Relaxed structures from a DFT study of ZrO2 (Pca21); polar orthorhombic structure, axes b < c < a, in tension along [010]

They can include metastable forms, forms that only their symmetry keeps from distorting, and reference structures, such as a clean host or a free molecule. Many lattices were held, and may come from another functional.

The crystal (ZrO2), relaxed in r2SCAN with its tensile strain held at 1% and its other strains free:
{"group": "Pca2_1", "cell": {"a": 5.27, "b": 5.124, "c": 5.086}, "sites": [["O", "4a", 0.135, 0.0668, 0.6059], ["O", "4a", 0.2289, 0.5348, 0.0015], ["Zr", "4a", 0.0296, 0.2657, 0.2496]]}

The crystal (ZrO2), relaxed in r2SCAN with its tensile strain held at 2.5% and its other strains free:
{"group": "Pca2_1", "cell": {"a": 5.247, "b": 5.2, "c": 5.067}, "sites": [["O", "4a", 0.1356, 0.0659, 0.6043], ["O", "4a", 0.228, 0.5327, 0.0028], ["Zr", "4a", 0.0286, 0.2648, 0.2499]]}

The crystal (ZrO2), relaxed in r2SCAN with its tensile strain held at 5% and its other strains free:
{"group": "Pca2_1", "cell": {"a": 5.212, "b": 5.326, "c": 5.036}, "sites": [["O", "4a", 0.1354, 0.0662, 0.6032], ["O", "4a", 0.2269, 0.5303, 0.004], ["Zr", "4a", 0.0274, 0.2637, 0.2498]]}

The crystal (ZrO2), relaxed in r2SCAN with its tensile strain held at 7.5% and its other strains free:
{"group": "Pca2_1", "cell": {"a": 5.177, "b": 5.453, "c": 5.005}, "sites": [["O", "4a", 0.1331, 0.0691, 0.6045], ["O", "4a", 0.2264, 0.5289, 0.0035], ["Zr", "4a", 0.0272, 0.2634, 0.249]]}

The crystal (ZrO2), relaxed in r2SCAN with its tensile strain held at 10% and its other strains free:
{"group": "Pca2_1", "cell": {"a": 5.141, "b": 5.58, "c": 4.974}, "sites": [["O", "4a", 0.1292, 0.0744, 0.6071], ["O", "4a", 0.2266, 0.5279, 0.0021], ["Zr", "4a", 0.0278, 0.2637, 0.2478]]}

The crystal (ZrO2), relaxed in r2SCAN with its tensile strain held at 12.5% and its other strains free:
{"group": "Pca2_1", "cell": {"a": 5.094, "b": 5.707, "c": 4.944}, "sites": [["O", "4a", 0.1234, 0.5839, 0.6109], ["O", "4a", 0.2308, 0.0267, 0.9992], ["Zr", "4a", 0.0307, 0.766, 0.2469]]}

The crystal (ZrO2), relaxed in r2SCAN with its tensile strain held at 13.75% and its other strains free:
{"group": "Pca2_1", "cell": {"a": 5.07, "b": 5.77, "c": 4.94}, "sites": [["O", "4a", 0.1216, 0.0894, 0.6121], ["O", "4a", 0.2372, 0.5269, 0.9978], ["Zr", "4a", 0.0331, 0.2683, 0.2471]]}

The crystal (ZrO2), relaxed in r2SCAN with its tensile strain held at 17.5% and its other strains free:
{"group": "Pca2_1", "cell": {"a": 5.029, "b": 5.961, "c": 4.982}, "sites": [["O", "4a", 0.1252, 0.1084, 0.6082], ["O", "4a", 0.2415, 0.5325, 0.496], ["Zr", "4a", 0.0437, 0.2797, 0.2528]]}

The crystal (ZrO2), relaxed in r2SCAN with its tensile strain held at 16.25% and its other strains free:
{"group": "Pca2_1", "cell": {"a": 5.031, "b": 5.897, "c": 4.951}, "sites": [["O", "4a", 0.121, 0.1017, 0.6118], ["O", "4a", 0.2489, 0.5296, 0.4959], ["Zr", "4a", 0.0389, 0.2748, 0.2493]]}

The crystal (ZrO2), relaxed in r2SCAN with its tensile strain held at 15% and its other strains free:
{"group": "Pca2_1", "cell": {"a": 5.045, "b": 5.834, "c": 4.938}, "sites": [["O", "4a", 0.12, 0.5956, 0.6132], ["O", "4a", 0.244, 0.028, 0.9964], ["Zr", "4a", 0.0356, 0.7709, 0.2474]]}

The crystal (ZrO2), relaxed in PBEsol with its tensile strain held at 1% and its other strains free:
{"group": "Pca2_1", "cell": {"a": 5.241, "b": 5.102, "c": 5.06}, "sites": [["O", "4a", 0.1336, 0.069, 0.6074], ["O", "4a", 0.2315, 0.5364, 0.0015], ["Zr", "4a", 0.0304, 0.2664, 0.2481]]}

The crystal (ZrO2), relaxed in PBEsol with its tensile strain held at 2.5% and its other strains free:
{"group": "Pca2_1", "cell": {"a": 5.217, "b": 5.178, "c": 5.041}, "sites": [["O", "4a", 0.1343, 0.068, 0.6058], ["O", "4a", 0.2307, 0.5342, 0.0028], ["Zr", "4a", 0.0293, 0.2655, 0.2484]]}

The crystal (ZrO2), relaxed in PBEsol with its tensile strain held at 5% and its other strains free:
{"group": "Pca2_1", "cell": {"a": 5.18, "b": 5.304, "c": 5.011}, "sites": [["O", "4a", 0.1343, 0.0679, 0.6045], ["O", "4a", 0.2298, 0.5312, 0.004], ["Zr", "4a", 0.028, 0.2644, 0.2485]]}

The crystal (ZrO2), relaxed in PBEsol with its tensile strain held at 7.5% and its other strains free:
{"group": "Pca2_1", "cell": {"a": 5.144, "b": 5.43, "c": 4.978}, "sites": [["O", "4a", 0.1316, 0.0712, 0.6062], ["O", "4a", 0.2298, 0.5297, 0.0034], ["Zr", "4a", 0.0279, 0.264, 0.2474]]}

The crystal (ZrO2), relaxed in PBEsol with its tensile strain held at 10% and its other strains free:
{"group": "Pca2_1", "cell": {"a": 5.106, "b": 5.557, "c": 4.945}, "sites": [["O", "4a", 0.1271, 0.0765, 0.6093], ["O", "4a", 0.2303, 0.5284, 0.0017], ["Zr", "4a", 0.0285, 0.2642, 0.246]]}

The crystal (ZrO2), relaxed in PBEsol with its tensile strain held at 12.5% and its other strains free:
{"group": "Pca2_1", "cell": {"a": 5.063, "b": 5.683, "c": 4.91}, "sites": [["O", "4a", 0.1208, 0.0846, 0.614], ["O", "4a", 0.2319, 0.527, 0.9986], ["Zr", "4a", 0.0299, 0.2655, 0.2444]]}

The crystal (ZrO2), relaxed in PBEsol with its tensile strain held at 17.5% and its other strains free:
{"group": "Pca2_1", "cell": {"a": 4.988, "b": 5.936, "c": 4.913}, "sites": [["O", "4a", 0.1166, 0.1083, 0.6142], ["O", "4a", 0.2468, 0.529, 0.4948], ["Zr", "4a", 0.0401, 0.2774, 0.248]]}

The crystal (ZrO2), relaxed in PBEsol with its tensile strain held at 15% and its other strains free:
{"group": "Pca2_1", "cell": {"a": 5.009, "b": 5.809, "c": 4.894}, "sites": [["O", "4a", 0.1158, 0.0961, 0.617], ["O", "4a", 0.2428, 0.5266, 0.9955], ["Zr", "4a", 0.0341, 0.27, 0.2445]]}

The crystal (ZrO2), relaxed in PBEsol with its tensile strain held at 16.88% and its other strains free:
{"group": "Pca2_1", "cell": {"a": 4.975, "b": 5.904, "c": 4.879}, "sites": [["O", "4a", 0.1105, 0.1052, 0.6198], ["O", "4a", 0.2496, 0.5264, 0.9929], ["Zr", "4a", 0.0363, 0.2735, 0.2444]]}

The crystal (ZrO2), relaxed in PBEsol with its tensile strain held at 15.66% and its other strains free:
{"group": "Pca2_1", "cell": {"a": 5.001, "b": 5.843, "c": 4.894}, "sites": [["O", "4a", 0.1153, 0.0991, 0.6171], ["O", "4a", 0.2453, 0.5268, 0.9952], ["Zr", "4a", 0.0355, 0.2715, 0.2447]]}

The crystal (ZrO2), relaxed in PBEsol with its tensile strain held at 16.25% and its other strains free:
{"group": "Pca2_1", "cell": {"a": 4.993, "b": 5.873, "c": 4.895}, "sites": [["O", "4a", 0.115, 0.1019, 0.6169], ["O", "4a", 0.2475, 0.527, 0.9949], ["Zr", "4a", 0.0367, 0.273, 0.2452]]}

The crystal (ZrO2), relaxed in RPBE with its tensile strain held at 1% and its other strains free:
{"group": "Pca2_1", "cell": {"a": 5.372, "b": 5.181, "c": 5.152}, "sites": [["O", "4a", 0.1379, 0.0595, 0.6001], ["O", "4a", 0.2177, 0.5289, 0.0035], ["Zr", "4a", 0.0296, 0.2637, 0.2534]]}

The crystal (ZrO2), relaxed in RPBE with its tensile strain held at 2.5% and its other strains free:
{"group": "Pca2_1", "cell": {"a": 5.35, "b": 5.258, "c": 5.132}, "sites": [["O", "4a", 0.1385, 0.559, 0.5987], ["O", "4a", 0.2167, 0.0273, 0.0047], ["Zr", "4a", 0.0285, 0.7628, 0.2537]]}

The crystal (ZrO2), relaxed in RPBE with its tensile strain held at 5% and its other strains free:
{"group": "Pca2_1", "cell": {"a": 5.322, "b": 5.386, "c": 5.1}, "sites": [["O", "4a", 0.1387, 0.5589, 0.5969], ["O", "4a", 0.2138, 0.0246, 0.0059], ["Zr", "4a", 0.0273, 0.7616, 0.2542]]}

The crystal (ZrO2), relaxed in RPBE with its tensile strain held at 7.5% and its other strains free:
{"group": "Pca2_1", "cell": {"a": 5.305, "b": 5.514, "c": 5.067}, "sites": [["O", "4a", 0.1378, 0.0602, 0.5966], ["O", "4a", 0.2095, 0.5221, 0.0057], ["Zr", "4a", 0.0272, 0.2606, 0.2547]]}

The crystal (ZrO2), relaxed in RPBE with its tensile strain held at 10% and its other strains free:
{"group": "Pca2_1", "cell": {"a": 5.296, "b": 5.642, "c": 5.034}, "sites": [["O", "4a", 0.1358, 0.0636, 0.598], ["O", "4a", 0.2037, 0.5193, 0.0036], ["Zr", "4a", 0.0283, 0.26, 0.2553]]}

The crystal (ZrO2), relaxed in RPBE with its tensile strain held at 12.5% and its other strains free:
{"group": "Pca2_1", "cell": {"a": 5.313, "b": 5.771, "c": 5.007}, "sites": [["O", "4a", 0.1337, 0.07, 0.6031], ["O", "4a", 0.1949, 0.5107, 0.9945], ["Zr", "4a", 0.0349, 0.2605, 0.2594]]}

The crystal (ZrO2), relaxed in RPBE with its tensile strain held at 15% and its other strains free:
{"group": "Pca2_1", "cell": {"a": 5.463, "b": 5.899, "c": 5.203}, "sites": [["O", "4a", 0.1359, 0.4457, 0.6185], ["O", "4a", 0.1363, 0.0531, 0.9528], ["Zr", "4a", 0.0763, 0.2497, 0.2857]]}

The crystal (ZrO2), relaxed in RPBE with its tensile strain held at 13.75% and its other strains free:
{"group": "Pca2_1", "cell": {"a": 5.492, "b": 5.835, "c": 5.131}, "sites": [["O", "4a", 0.1376, 0.5476, 0.6166], ["O", "4a", 0.1389, 0.9526, 0.954], ["Zr", "4a", 0.065, 0.7503, 0.2864]]}

The crystal (ZrO2), relaxed in RPBE with its tensile strain held at 12.5% and its other strains free:
{"group": "Pca2_1", "cell": {"a": 5.525, "b": 5.771, "c": 5.108}, "sites": [["O", "4a", 0.1406, 0.9575, 0.6148], ["O", "4a", 0.1407, 0.5427, 0.9564], ["Zr", "4a", 0.0594, 0.75, 0.2857]]}

The crystal (ZrO2), relaxed in RPBE with its tensile strain held at 8.75% and its other strains free:
{"group": "Pca2_1", "cell": {"a": 5.3, "b": 5.578, "c": 5.05}, "sites": [["O", "4a", 0.1369, 0.0619, 0.5973], ["O", "4a", 0.2066, 0.5206, 0.0046], ["Zr", "4a", 0.0278, 0.2603, 0.2551]]}

The crystal (ZrO2), relaxed in RPBE with its tensile strain held at 11.25% and its other strains free:
{"group": "Pca2_1", "cell": {"a": 5.295, "b": 5.706, "c": 5.018}, "sites": [["O", "4a", 0.1354, 0.0657, 0.5994], ["O", "4a", 0.2002, 0.5162, 0.0011], ["Zr", "4a", 0.0302, 0.26, 0.2565]]}

The crystal (ZrO2), relaxed in RPBE with its tensile strain held at 11.87% and its other strains free:
{"group": "Pca2_1", "cell": {"a": 5.299, "b": 5.738, "c": 5.013}, "sites": [["O", "4a", 0.1351, 0.5669, 0.6001], ["O", "4a", 0.1986, 0.0143, 0.9994], ["Zr", "4a", 0.0317, 0.7603, 0.2575]]}

The crystal (ZrO2), relaxed in RPBE with its tensile strain held at 12.18% and its other strains free:
{"group": "Pca2_1", "cell": {"a": 5.304, "b": 5.754, "c": 5.011}, "sites": [["O", "4a", 0.1343, 0.5683, 0.6009], ["O", "4a", 0.1975, 0.0136, 0.9983], ["Zr", "4a", 0.0323, 0.7602, 0.2578]]}

The crystal (ZrO2), relaxed in RPBE with its tensile strain held at 11.56% and its other strains free:
{"group": "Pca2_1", "cell": {"a": 5.295, "b": 5.722, "c": 5.017}, "sites": [["O", "4a", 0.136, 0.0659, 0.5994], ["O", "4a", 0.1997, 0.5146, 0.0002], ["Zr", "4a", 0.0313, 0.2599, 0.2574]]}

The crystal (ZrO2), relaxed in RPBE with its tensile strain held at 11.25% and its other strains free:
{"group": "Pca2_1", "cell": {"a": 5.552, "b": 5.706, "c": 5.097}, "sites": [["O", "4a", 0.1421, 0.5391, 0.6137], ["O", "4a", 0.1421, 0.9605, 0.9582], ["Zr", "4a", 0.0559, 0.7498, 0.2851]]}

The crystal (ZrO2), relaxed in RPBE with its tensile strain held at 10.63% and its other strains free:
{"group": "Pca2_1", "cell": {"a": 5.298, "b": 5.675, "c": 5.026}, "sites": [["O", "4a", 0.1349, 0.5652, 0.5991], ["O", "4a", 0.2016, 0.0183, 0.0023], ["Zr", "4a", 0.0291, 0.76, 0.2556]]}

The crystal (ZrO2), relaxed in RPBE with its tensile strain held at 10.94% and its other strains free:
{"group": "Pca2_1", "cell": {"a": 5.296, "b": 5.691, "c": 5.021}, "sites": [["O", "4a", 0.135, 0.5656, 0.5993], ["O", "4a", 0.2008, 0.0175, 0.0018], ["Zr", "4a", 0.0295, 0.7599, 0.2559]]}

The crystal (ZrO2), relaxed in RPBE with its tensile strain held at 10.63% and its other strains free:
{"group": "Pca2_1", "cell": {"a": 5.325, "b": 5.675, "c": 5.026}, "sites": [["O", "4a", 0.1366, 0.5626, 0.5991], ["O", "4a", 0.1972, 0.0135, 0.9993], ["Zr", "4a", 0.0308, 0.7592, 0.2586]]}
